- La5GeBi4 [I4/m]: r2SCAN+rVV10 D(E$_F$) with spin-orbit interaction 0.40 per eV per atom